Within DFT-r2SCAN, La-doped layered hexagonal Ga0.75Sc0.25N (2.08% of cation sites, layers held flat) (stress-free, one quasi-random Ga35Sc12LaN48 cell) (remark: not checked against measurements) is found to have an a-axis length of 3.438 Å and a c-axis lattice constant of 4.619 Å. Within r²SCAN on r²SCAN+rVV10 geometries, an O atom (bonded to C, and to Al of the surface) of intact adsorbed tBuCOOH on am-Al2O3 with a surface OH concentration of 7.2 per nm² (coverage 0.90 per nm²) (remark: one small patch, and a learned potential made the glass; the surface is metastable, as it has a lower form) is found to have a ground-state QTAIM charge of O of -1.30 e, a QTAIM charge of O in the presence of the core hole, including the hole's charge of -0.75 e and a screening electrons gained by the adsorbate with the core hole (Bader count, which overstates charge transfer) of 0.11.